DFT results

Compound, Symmetry, Method, Remark, Energy relative to the composition-weighted average of Mg3Zn2O5 and Mg3Cd2O5 in their R-3m forms [meV atom⁻¹]
Mg3ZnCdO5 (magnesium zinc cadmium oxide), #10, PBEsol+U, doubtful: it includes the strain energy of another functional's geometry, 24.50